- BaTa<sub>2</sub>O<sub>6</sub> (space group #162): DFT-PBEsol calculated smallest direct gap 4.410 eV; vs experimental value: BaTa2O6 (tetragonal, P4/mbm): band gap = 3.8 eV
- LaNaOS (space group #129): BLYP calculated smallest direct gap 3.381 eV
- InAl<sub>5</sub>P<sub>6</sub> (space group #21), keeping the InAl<sub>5</sub>As<sub>6</sub> lattice: DD-RSH-CAM calculated smallest direct gap 2.572 eV
- SrZrO3 (space group Pnma), +2% biaxial strain in the (001) plane: DFT-HSE06 calculated smallest direct gap 5.177 eV